Computed values

r2SCAN+rVV10//rev-vdW-DF2 predicts that CHCO* dissociation into CH* and CO* on Ru(10-11) (remark: not checked against measurements) has a reaction energy (each species adsorbed separately) of -1.23 eV.
rev-vdW-DF2 gives the loss of one H atom from adsorbed HCOOH to the Mo(111) surface, leaving HCOO* and H* (remark: not checked against measurements) a reaction energy (each species adsorbed separately) of -1.06 eV.
ωB97M-V//r2SCAN+rVV10 gives the reaction O-H* + Ru(dmpd)2 → O-Ru(dmpd)* + Hdmpd (Ru(dmpd)2 = bis(2,4-dimethylpentadienyl)ruthenium) at a full inhibitor layer of acetic acid (bound by AcOH + OH* → C2H3O2* + H2O; 3.4 per nm²) on amorphous SiO2 film surface with an areal OH density of 4.1/nm² (1.45 nm² surface unit cell) (remark: not checked against measurements; one patch of a glass that a learned potential made; the slab has a lower form) a reaction energy (from the separated reactants to the adsorbed products) of 0.24 eV and a reaction energy (from the separated reactants to the separated products) of 0.37 eV.